Calculated properties

Task: estimate the DFT-r2SCAN result for Pd2YLa2 in P4/mbm.
Answer: crystal density 7.27 g/cm^3, decomposition energy ΔEd (compound minus competing phases) 43 meV atom⁻¹, cohesive energy per atom 4.71 eV atom⁻¹ and electronic density of states at the Fermi level N(EF) 0.98 per eV per atom

Q: What does r2SCAN+rVV10 give for Zn2Te in Fm-3m?
A: The flat-surface absorptance averaged over the solar spectrum is 32 %, the −Re(ε)/Im(ε) at a wavelength of 633 nm is 0.37, the reflectance at 633 nm is 68 %, the visible light transmission (VLT) at 10 nm film thickness is 17 % and the absolute reflectance anisotropy between polarizations at 633 nm is 0 points.